First-principles data

Task: estimate the r²SCAN+rVV10 result for tetragonal HfO₂ in P42/nmc with La at 12.5% and Ti at 6.25% of the cation sites and O vacancies at 3.12% of the O sites for charge neutrality (stress-free, Hf₂₆La₄Ti₂O₆₂ SQS supercell, one configuration) (remark: the tetragonal cell is distorted, and is tetragonal only on average).
Answer: effective coordination number of La 7.8, mean bond length of La 2.443 Å, effective coordination number of Hf 6.6, mean bond length of Hf 2.135 Å, effective coordination number of Ti 4.5 and mean bond length of Ti 1.907 Å

Q: What does r²SCAN+rVV10 give for La/V co-substituted rutile TiO₂ (1 La and 1 V per 8 f.u., each replacing one Ti) (stress-free P1 structure, lowest-energy arrangement identified) (remark: not checked against measurements; the rutile cell is partly reconstructed)?
A: The effective coordination number of La is 6, the largest displacement of La from its ideal site is 0.23 Å, the mean bond length of V is 1.744 Å, the shortest bond of V is 1.662 Å, the effective coordination number of V is 3.7 and the largest displacement of V from its ideal site is 0.43 Å.

Task: estimate the r²SCAN+rVV10 result for La/Mo co-doped tetragonal HfO₂ (P42/nmc) with 12.5% La and 6.25% Mo on the cation sites (stress-free, Hf₂₆La₄Mo₂O₆₄ SQS supercell, one configuration) (remark: the tetragonal cell is distorted, and is tetragonal only on average).
Answer: effective coordination number of La 7.6, mean bond length of La 2.425 Å, effective coordination number of Hf 6.4, mean bond length of Hf 2.129 Å, effective coordination number of Mo 4.6 and mean bond length of Mo 1.838 Å

Task: estimate the r²SCAN+rVV10 result for t-phase (P42/nmc) ZrO₂ with La dopants on 6.25% of cation sites and both compensating (1.56%) and uncompensated (1.56%) vacancies on the O sublattice (stress-free, Zr₃₀La₂O₆₂ SQS supercell, one configuration).
Answer: effective coordination number of La 7.6, mean bond length of La 2.434 Å, effective coordination number of Zr 6.4, mean bond length of Zr 2.150 Å, effective coordination number of O 3.3 and mean bond length of O 2.159 Å

Q: What does r²SCAN+rVV10 give for HfO₂ in the tetragonal P42/nmc structure with La replacing 6.25% of the cations, charge-balanced by vacancies on 1.56% of the O sites (stress-free, Hf₃₀La₂O₆₃ SQS supercell, one configuration) (remark: the tetragonal cell is distorted, and is tetragonal only on average)?
A: The effective coordination number of La is 7.8, the mean bond length of La is 2.440 Å, the effective coordination number of Hf is 6.7, the mean bond length of Hf is 2.135 Å, the effective coordination number of O is 3.4 and the mean bond length of O is 2.145 Å.

Q: What does r²SCAN+rVV10 give for vacancy-compensated antipolar Pbca-ZrO₂ (12.5 cation% La, 6.25 cation% Ge, 3.12% of O sites vacant) (stress-free, Zr₂₆La₄Ge₂O₆₂ SQS supercell, one configuration) (remark: the antipolar phase is strongly distorted)?
A: The effective coordination number of La is 7.2, the mean bond length of La is 2.434 Å, the effective coordination number of Zr is 6.4, the mean bond length of Zr is 2.141 Å, the effective coordination number of Ge is 4.1 and the mean bond length of Ge is 1.809 Å.

Task: estimate the r²SCAN+rVV10 result for (La, Ta) co-doped monoclinic HfO₂ (P21/c) with 6.25% La and 6.25% Ta on the cation sites (stress-free, Hf₂₈La₂Ta₂O₆₄ SQS supercell, one configuration).
Answer: effective coordination number of La 6.7, mean bond length of La 2.348 Å, effective coordination number of Hf 6.7, mean bond length of Hf 2.129 Å, effective coordination number of Ta 6.5 and mean bond length of Ta 2.044 Å

Task: estimate the r²SCAN+rVV10 result for polar orthorhombic (Pca21) ZrO2 with La on 12.5% of the cation sites, Ti on 6.25% of the cation sites and compensating vacancies on 3.12% of the O sites (stress-free, one quasi-random Zr26La4Ti2O62 cell) (remark: the polar phase is strongly distorted).
Answer: effective coordination number of La 7.3, mean bond length of La 2.429 Å, effective coordination number of Zr 6.5, mean bond length of Zr 2.143 Å, effective coordination number of Ti 5.1 and mean bond length of Ti 1.950 Å

Task: estimate the r²SCAN+rVV10 result for monoclinic P21/c HfO₂ with 12.5% cation-site La doping and 3.12% of O sites vacant for charge compensation (in-plane lattice fixed to the polar phase's (001) plane at -2% biaxial strain, most stable orientation of this phase, one Hf₂₈La₄O₆₂ special quasirandom structure).
Answer: effective coordination number of La 6.4, mean bond length of La 2.374 Å, effective coordination number of Hf 6.4, mean bond length of Hf 2.104 Å, effective coordination number of O 3.2 and mean bond length of O 2.116 Å

Q: What does r²SCAN+rVV10 give for La/P co-doped tetragonal HfO₂ (P42/nmc) with 9.38% La and 9.38% P on the cation sites (stress-free, Hf₂₆La₃P₃O₆₄ SQS supercell, one configuration) (remark: the tetragonal cell is distorted, and is tetragonal only on average)?
A: The effective coordination number of La is 7.4, the mean bond length of La is 2.418 Å, the effective coordination number of Hf is 6.1, the mean bond length of Hf is 2.113 Å, the effective coordination number of P is 4.0 and the mean bond length of P is 1.561 Å.

Q: What does r²SCAN+rVV10 give for ZrO₂:La (Pca2₁, 6.25% cation-site substitution, 1.56% of O sites vacant for charge balance) ((111) layer biaxially strained by -2%, one Zr₃₀La₂O₆₃ quasirandom cell, no configurational averaging)?
A: The effective coordination number of La is 6.9, the mean bond length of La is 2.403 Å, the effective coordination number of Zr is 6.6, the mean bond length of Zr is 2.130 Å, the effective coordination number of O is 3.3 and the mean bond length of O is 2.135 Å.

Q: What does r²SCAN+rVV10 give for polar o-HfO₂ co-doped on the cation sublattice with La (3.12%) and Nb (3.12%) (stress-free, Hf₃₀LaNbO₆₄ SQS supercell, one configuration)?
A: The effective coordination number of La is 6.8, the mean bond length of La is 2.360 Å, the effective coordination number of Hf is 6.7, the mean bond length of Hf is 2.132 Å, the effective coordination number of Nb is 6.4 and the mean bond length of Nb is 2.046 Å.

Task: estimate the r²SCAN+rVV10 result for monoclinic Hf₀.₅Zr₀.₅O₂ of space group P21/c doped with La (6.25% of cation sites) and Sc (6.25% of cation sites), compensated by vacancies on 3.12% of O sites (stress-free, Hf₁₄Zr₁₄La₂Sc₂O₆₂ SQS supercell, one configuration).
Answer: effective coordination number of La 6.9, mean bond length of La 2.409 Å, effective coordination number of Hf 6.5, mean bond length of Hf 2.120 Å, effective coordination number of Zr 6.6 and mean bond length of Zr 2.142 Å

Task: estimate the r²SCAN+rVV10 result for orthorhombic Pca2_1 HfO₂:La (6.25% of cation sites) with compensating vacancies on 1.56% and additional uncompensated vacancies on 1.56% of the O sites (stress-free, Hf₃₀La₂O₆₂ SQS supercell, one configuration).
Answer: effective coordination number of La 6.2, mean bond length of La 2.413 Å, effective coordination number of Hf 6.6, mean bond length of Hf 2.130 Å, effective coordination number of O 3.3 and mean bond length of O 2.134 Å

Q: What does r²SCAN+rVV10 give for monoclinic ZrO₂ of space group P21/c doped with La (12.5% of cation sites) and Si (6.25% of cation sites), compensated by vacancies on 3.12% of O sites (stress-free, Zr₂₆La₄Si₂O₆₂ SQS supercell, one configuration)?
A: The effective coordination number of La is 6.5, the mean bond length of La is 2.394 Å, the effective coordination number of Zr is 6.3, the mean bond length of Zr is 2.134 Å, the effective coordination number of Si is 4.0 and the mean bond length of Si is 1.663 Å.

Task: estimate the r²SCAN+rVV10 result for orthorhombic antipolar HfO₂ (space group No. 61, Pbca) containing lanthanum on 6.25% and molybdenum on 3.12% of its cation sites (stress-free, Hf₂₉La₂MoO₆₄ SQS supercell, one configuration).
Answer: effective coordination number of La 6.9, mean bond length of La 2.375 Å, effective coordination number of Hf 6.8, mean bond length of Hf 2.135 Å, effective coordination number of Mo 6.3 and mean bond length of Mo 1.972 Å

Q: What does r²SCAN+rVV10 give for Hf₀.₅Zr₀.₅O₂:La (Pca2₁, 6.25% cation-site substitution, 1.56% of O sites vacant for charge balance) (in-plane lattice fixed to the polar phase's (111) plane at 0% biaxial strain, most stable orientation of this phase, one Hf₁₅Zr₁₅La₂O₆₃ special quasirandom structure)?
A: The effective coordination number of La is 6.5, the mean bond length of La is 2.394 Å, the effective coordination number of Hf is 6.7, the mean bond length of Hf is 2.133 Å, the effective coordination number of Zr is 6.5 and the mean bond length of Zr is 2.141 Å.

Q: What does r²SCAN+rVV10 give for monoclinic Hf₀.₅Zr₀.₅O₂ of space group P21/c doped with La (6.25% of cation sites) and Y (6.25% of cation sites), compensated by vacancies on 3.12% of O sites (stress-free, Hf₁₄Zr₁₄La₂Y₂O₆₂ SQS supercell, one configuration)?
A: The effective coordination number of La is 6.4, the mean bond length of La is 2.400 Å, the effective coordination number of Hf is 6.5, the mean bond length of Hf is 2.124 Å, the effective coordination number of Zr is 6.4 and the mean bond length of Zr is 2.136 Å.

Task: estimate the r²SCAN+rVV10 result for HfO₂ in the tetragonal P42/nmc structure with La replacing 6.25% of the cations, charge-balanced by vacancies on 1.56% of the O sites (in-plane lattice fixed to the polar phase's (111) plane at -1% biaxial strain, most stable orientation of this phase, one Hf₃₀La₂O₆₃ special quasirandom structure) (remark: the tetragonal cell is distorted, and is tetragonal only on average).
Answer: effective coordination number of La 7.9, mean bond length of La 2.446 Å, effective coordination number of Hf 6.6, mean bond length of Hf 2.131 Å, effective coordination number of O 3.3 and mean bond length of O 2.140 Å

Q: What does r²SCAN+rVV10 give for tetragonal ZrO₂ in P42/nmc with La at 6.25% and Ti at 3.12% of the cation sites and O vacancies at 1.56% of the O sites for charge neutrality (stress-free, Zr₂₉La₂TiO₆₃ SQS supercell, one configuration)?
A: The effective coordination number of La is 7.8, the mean bond length of La is 2.430 Å, the effective coordination number of Zr is 6.6, the mean bond length of Zr is 2.152 Å, the effective coordination number of Ti is 4.2 and the mean bond length of Ti is 1.880 Å.

Task: estimate the r²SCAN+rVV10 result for polar o-HfO₂ co-doped on the cation sublattice with La (6.25%) and Ta (6.25%) ((001) layer biaxially strained by +2%, one Hf₂₈La₂Ta₂O₆₄ quasirandom cell, no configurational averaging).
Answer: effective coordination number of La 6.8, mean bond length of La 2.390 Å, effective coordination number of Hf 6.5, mean bond length of Hf 2.142 Å, effective coordination number of Ta 6.2 and mean bond length of Ta 2.042 Å

Q: What does r²SCAN+rVV10 give for nonpolar orthorhombic Pbcn HfO₂ co-doped with 6.25% La on the cation sublattice and 3.12% F on the anion sublattice (stress-free, Hf₃₀La₂O₆₂F₂ SQS supercell, one configuration)?
A: The effective coordination number of La is 5.9, the mean bond length of La is 2.358 Å, the effective coordination number of Hf is 5.8, the mean bond length of Hf is 2.081 Å, the effective coordination number of O is 2.8 and the mean bond length of O is 2.084 Å.

Task: estimate the r²SCAN+rVV10 result for monoclinic Hf₀.₅Zr₀.₅O₂ of space group P21/c doped with La (12.5% of cation sites) and Ge (6.25% of cation sites), compensated by vacancies on 3.12% of O sites (stress-free, Hf₁₃Zr₁₃La₄Ge₂O₆₂ SQS supercell, one configuration).
Answer: effective coordination number of La 6.3, mean bond length of La 2.391 Å, effective coordination number of Hf 6.5, mean bond length of Hf 2.122 Å, effective coordination number of Zr 6.4 and mean bond length of Zr 2.136 Å

Task: estimate the r²SCAN+rVV10 result for La/Ta co-doped tetragonal ZrO₂ (P42/nmc) with 6.25% La and 6.25% Ta on the cation sites (stress-free, Zr₂₈La₂Ta₂O₆₄ SQS supercell, one configuration).
Answer: effective coordination number of La 7.8, mean bond length of La 2.413 Å, effective coordination number of Zr 6.6, mean bond length of Zr 2.152 Å, effective coordination number of Ta 4.8 and mean bond length of Ta 1.950 Å